At the DFT-r2SCAN level, Y5Sc4Pt4 (I4/m) shows an electrons per atom (filled shells, Y 4d) of 2.0, a band centre from the Fermi level (filled shells, Y 4d) of -1.85 eV, an electrons per atom (filled shells, Sc 3d) of 1.8, a band centre from the Fermi level (filled shells, Sc 3d) of -1.67 eV, an electrons per atom (filled shells, Pt 5d) of 9.0 and a band centre from the Fermi level (filled shells, Pt 5d) of -3.63 eV. According to r2SCAN+rVV10, Cs2ZnTiSe4 (Fddd) has an electrons per atom (filled shells, Se 4p) of 4.9 and a band centre from the valence band top (filled shells, Se 4p) of -1.52 eV. According to r2SCAN+rVV10, C16H12K2O6 (P21/c) has an electrons per atom (filled shells, K 3p) of 6.0, a band centre from the valence band top (filled shells, K 3p) of -11.33 eV, an electrons per atom (filled shells, H 1s) of 0.7, a band centre from the valence band top (filled shells, H 1s) of -5.73 eV, an electrons per atom (filled shells, C 2p) of 2.7 and a band centre from the valence band top (filled shells, C 2p) of -4.87 eV. At the r2SCAN+rVV10 level, C5H10Cl2CuN4 (P-1) shows an electrons per atom (filled shells, Cu 3d) of 9.3, a band centre from the valence band top (filled shells, Cu 3d) of -2.10 eV, an electrons per atom (filled shells, C 2p) of 2.8, a band centre from the valence band top (filled shells, C 2p) of -4.45 eV, an electrons per atom (filled shells, N 2p) of 3.0 and a band centre from the valence band top (filled shells, N 2p) of -4.89 eV. At the DFT-r2SCAN level, Sc4SiTe3 (I4/mmm) shows an electrons per atom (filled shells, Sc 3d) of 1.9, a band centre from the Fermi level (filled shells, Sc 3d) of -2.71 eV, an electrons per atom (filled shells, Si 3p) of 3.4, a band centre from the Fermi level (filled shells, Si 3p) of -2.09 eV, an electrons per atom (filled shells, Te 5s) of 1.7 and a band centre from the Fermi level (filled shells, Te 5s) of -12.72 eV. According to DFT-r2SCAN, Sc4GaSbO (Cmcm) has an electrons per atom (filled shells, Sb 5s) of 1.5, a band centre from the Fermi level (filled shells, Sb 5s) of -10.49 eV, an electrons per atom (filled shells, Sb 5p) of 4.0, a band centre from the Fermi level (filled shells, Sb 5p) of -3.64 eV, an electrons per atom (filled shells, O 2p) of 4.9 and a band centre from the Fermi level (filled shells, O 2p) of -6.86 eV. According to DFT-r2SCAN, GdNiSb2 (P4/nmm) has an electrons per atom (filled shells, Gd 5d) of 2.3, a band centre from the Fermi level (filled shells, Gd 5d) of -2.86 eV, an electrons per atom (filled shells, Gd 4f) of 7.1, a band centre from the Fermi level (filled shells, Gd 4f) of -5.64 eV, an electrons per atom (filled shells, Ni 3d) of 9.0 and a band centre from the Fermi level (filled shells, Ni 3d) of -1.82 eV. According to DFT-r2SCAN, RbTlHg2F8 (P2/m) has an electrons per atom (filled shells, Hg 5d) of 9.8, a band centre from the valence band top (filled shells, Hg 5d) of -3.81 eV, an electrons per atom (filled shells, F 2p) of 5.7 and a band centre from the valence band top (filled shells, F 2p) of -2.06 eV. According to r2SCAN+rVV10, BaZrI6 (C2/m) has an electrons per atom (filled shells, Ba 5p) of 6.0, a band centre from the valence band top (filled shells, Ba 5p) of -12.70 eV, an electrons per atom (filled shells, Zr 4d) of 2.6, an electrons per atom (filled shells, I 5p) of 5.4 and a band centre from the valence band top (filled shells, I 5p) of -1.51 eV. According to DFT-r2SCAN, Sr2Ga2Sn3 (Cmcm) has an electrons per atom (filled shells, Sn 5p) of 3.1 and a band centre from the Fermi level (filled shells, Sn 5p) of -2.52 eV. According to DFT-r2SCAN, ScPd6In8 (R-3) has an electrons per atom (filled shells, In 5p) of 2.0 and a band centre from the Fermi level (filled shells, In 5p) of -3.39 eV. According to DFT-r2SCAN, CaZrNi10 (Pmmm) has an electrons per atom (filled shells, Zr 4d) of 3.0, a band centre from the Fermi level (filled shells, Zr 4d) of -2.91 eV, an electrons per atom (filled shells, Ni 3d) of 8.9 and a band centre from the Fermi level (filled shells, Ni 3d) of -2.03 eV. According to r2SCAN+rVV10, NaBi2US6 (R3) has an electrons per atom (filled shells, Bi 6s) of 1.9, a band centre from the valence band top (filled shells, Bi 6s) of -9.94 eV, an electrons per atom (filled shells, Bi 6p) of 2.1, an electrons per atom (filled shells, U 6d) of 2.6, an electrons per atom (filled shells, U 5f) of 2.8 and a band centre from the valence band top (filled shells, U 5f) of -0.82 eV. At the r2SCAN+rVV10 level, C4H5N3O5 (Cmc21) shows an electrons per atom (filled shells, N 2p) of 3.5 and a band centre from the valence band top (filled shells, N 2p) of -5.43 eV. At the DFT-r2SCAN level, NaMg2TcN4 (Pmn21) shows an electrons per atom (filled shells, Tc 4d) of 4.5, a band centre from the valence band top (filled shells, Tc 4d) of -4.11 eV, an electrons per atom (filled shells, N 2p) of 4.4 and a band centre from the valence band top (filled shells, N 2p) of -1.94 eV. At the r2SCAN+rVV10 level, C11H10O3N2S (Cm) shows an electrons per atom (filled shells, N 2p) of 3.5, a band centre from the valence band top (filled shells, N 2p) of -4.57 eV, an electrons per atom (filled shells, S 3p) of 3.7 and a band centre from the valence band top (filled shells, S 3p) of -3.01 eV. At the DFT-r2SCAN level, LaRhAg (Pmma) shows an electrons per atom (filled shells, La 5d) of 2.1, a band centre from the Fermi level (filled shells, La 5d) of -2.25 eV, an electrons per atom (filled shells, La 4f) of 0.2, a band centre from the Fermi level (filled shells, La 4f) of -1.76 eV, an electrons per atom (filled shells, Rh 4d) of 8.4 and a band centre from the Fermi level (filled shells, Rh 4d) of -2.11 eV. At the DFT-r2SCAN level, SrPdAl3 (Pnma) shows an electrons per atom (filled shells, Pd 4d) of 9.3, a band centre from the Fermi level (filled shells, Pd 4d) of -4.19 eV, an electrons per atom (filled shells, Al 3p) of 2.3 and a band centre from the Fermi level (filled shells, Al 3p) of -2.82 eV. At the r2SCAN+rVV10 level, USbSe4 (C2/m) shows an electrons per atom (filled shells, Se 4p) of 4.3 and a band centre from the valence band top (filled shells, Se 4p) of -2.26 eV. According to DFT-r2SCAN, HfNi3 (P63/mmc) has an electrons per atom (filled shells, Hf 5d) of 3.3, a band centre from the Fermi level (filled shells, Hf 5d) of -3.18 eV, an electrons per atom (filled shells, Ni 3d) of 8.8 and a band centre from the Fermi level (filled shells, Ni 3d) of -2.21 eV. According to DFT-r2SCAN, La2Pd17 (R-3m) has an electrons per atom (filled shells, La 5d) of 1.8, a band centre from the Fermi level (filled shells, La 5d) of -2.64 eV, an electrons per atom (filled shells, La 4f) of 0.2, a band centre from the Fermi level (filled shells, La 4f) of -1.91 eV, an electrons per atom (filled shells, Pd 4d) of 9.3 and a band centre from the Fermi level (filled shells, Pd 4d) of -2.53 eV. At the DFT-r2SCAN level, CaOsSi (P4/nmm) shows an electrons per atom (filled shells, Os 5d) of 7.5, a band centre from the Fermi level (filled shells, Os 5d) of -2.53 eV, an electrons per atom (filled shells, Si 3p) of 3.2 and a band centre from the Fermi level (filled shells, Si 3p) of -3.42 eV. According to r2SCAN+rVV10, Rb4AuI2Br (P2/m) has an electrons per atom (filled shells, Rb 4p) of 6.0, a band centre from the valence band top (filled shells, Rb 4p) of -9.70 eV, an electrons per atom (filled shells, Au 5d) of 10, a band centre from the valence band top (filled shells, Au 5d) of -0.98 eV, an electrons per atom (filled shells, I 5p) of 5.7 and a band centre from the valence band top (filled shells, I 5p) of -0.78 eV. At the DFT-r2SCAN level, BaNb2O3(PO4)2 (R-3m) shows an electrons per atom (filled shells, O 2p) of 5.0 and a band centre from the valence band top (filled shells, O 2p) of -2.68 eV. At the DFT-r2SCAN level, Y2Ir3ZnGa4 (P-4m2) shows an electrons per atom (filled shells, Ga 4s) of 1.2, a band centre from the Fermi level (filled shells, Ga 4s) of -7.26 eV, an electrons per atom (filled shells, Ga 4p) of 2.3 and a band centre from the Fermi level (filled shells, Ga 4p) of -3.59 eV. According to DFT-r2SCAN, La4ZnGeO (Cmcm) has an electrons per atom (filled shells, La 5d) of 2.1, a band centre from the Fermi level (filled shells, La 5d) of -1.76 eV, an electrons per atom (filled shells, La 4f) of 0.2, a band centre from the Fermi level (filled shells, La 4f) of -2.00 eV, an electrons per atom (filled shells, Zn 3d) of 9.9 and a band centre from the Fermi level (filled shells, Zn 3d) of -7.06 eV. At the r2SCAN+rVV10 level, C8H9NOS (P-1) shows an electrons per atom (filled shells, N 2p) of 3.6, a band centre from the valence band top (filled shells, N 2p) of -6.00 eV, an electrons per atom (filled shells, S 3p) of 4.4 and a band centre from the valence band top (filled shells, S 3p) of -1.22 eV. According to DFT-r2SCAN, CaPtAl2 (R3m) has an electrons per atom (filled shells, Pt 5d) of 9.1, a band centre from the Fermi level (filled shells, Pt 5d) of -4.06 eV, an electrons per atom (filled shells, Al 3p) of 2.5 and a band centre from the Fermi level (filled shells, Al 3p) of -3.05 eV. At the r2SCAN+rVV10 level, Tl3USn2Se6 (C2/m) shows an electrons per atom (filled shells, Tl 6s) of 1.9, a band centre from the valence band top (filled shells, Tl 6s) of -4.61 eV, an electrons per atom (filled shells, Tl 6p) of 1.0, an electrons per atom (filled shells, U 6d) of 2.7, an electrons per atom (filled shells, U 5f) of 2.8 and a band centre from the valence band top (filled shells, U 5f) of -0.93 eV. At the r2SCAN+rVV10 level, Cs2HgGeCl6 (Fm-3m) shows an electrons per atom (filled shells, Cs 5p) of 6.0, a band centre from the valence band top (filled shells, Cs 5p) of -7.63 eV, an electrons per atom (filled shells, Hg 5d) of 10, a band centre from the valence band top (filled shells, Hg 5d) of -6.62 eV, an electrons per atom (filled shells, Ge 4s) of 1.9 and a band centre from the valence band top (filled shells, Ge 4s) of -6.35 eV. At the DFT-r2SCAN level, La3MgPt (C2/m) shows an electrons per atom (filled shells, La 5d) of 2.4, a band centre from the Fermi level (filled shells, La 5d) of -1.54 eV, an electrons per atom (filled shells, La 4f) of 0.1, a band centre from the Fermi level (filled shells, La 4f) of -1.69 eV, an electrons per atom (filled shells, Pt 5d) of 8.8 and a band centre from the Fermi level (filled shells, Pt 5d) of -3.65 eV. According to DFT-r2SCAN, LaAgAs (P63/mmc) has an electrons per atom (filled shells, La 5d) of 2.2, a band centre from the Fermi level (filled shells, La 5d) of -2.43 eV, an electrons per atom (filled shells, La 4f) of 0.2, a band centre from the Fermi level (filled shells, La 4f) of -2.39 eV, an electrons per atom (filled shells, Ag 4d) of 9.7 and a band centre from the Fermi level (filled shells, Ag 4d) of -5.87 eV.